{"compound": "MnFe₂PtNi₄", "space_group": "Amm2, orthorhombic", "method": "MACE-MPA-0 (machine-learned potential)", "formation energy [eV per atom]": -0.09}